{"formula": "SmCu2Si2 (samarium copper silicide)", "sg": "I4/mmm", "xc": "r²SCAN with the coupling to phonons", "Sommerfeld coefficient γ (r2SCAN, SOC-corrected where applicable) [mJ/(mol K²)]": 3.35}
{"formula": "La-Rh compound La7Rh5", "sg": "C2/m", "xc": "r²SCAN with the coupling to phonons", "Sommerfeld coefficient γ (r2SCAN, SOC-corrected where applicable) [mJ/(mol K²)]": 26.43}
{"formula": "Nb3Mo3Al2", "sg": "R32", "xc": "r²SCAN with the coupling to phonons", "Sommerfeld coefficient γ (r2SCAN, SOC-corrected where applicable) [mJ/(mol K²)]": 34.63}
{"formula": "zeta-Ti4N3", "xc": "r²SCAN with the coupling to phonons", "Sommerfeld coefficient γ (r2SCAN, SOC-corrected where applicable) [mJ/(mol K²)]": 11.27}